| Crystal | Symmetry | System | Functional | Result |
|---|---|---|---|---|
| In₂AuAg₃Ba₃ | Cm | - | DFT-PBEsol | heat of formation -0.4 eV per atom |
| TiZr₂NaF₁₁ | C2/m | Tiᵢ×, 30-atom cell, from the pure elements | DFT-PBEsol | ΔE_f 2.9 eV |
| Ag6SnSb | P4/mmm | - | mBEEF | average volume per atom 19 Å³ per atom |
| titanite-type CaGe₂O₅ | C2/c | Ga_Ge (6-fold site), 1 in 8 | MS-PBEl | total spin magnetic moment of the cell 1 μ_B; largest atomic spin magnetic moment 0.283 μ_B |